Simulation summary

hafnium molybdenum tungsten nitride (Hf3MoW2N6) in P-62m, No. 189 | rSCAN (remark: doubtful: it includes the strain energy of another functional's geometry) | mixing enthalpy with respect to P-6m2 HfWN2 and P-6m2 HfMoN2: -0.649 meV per atom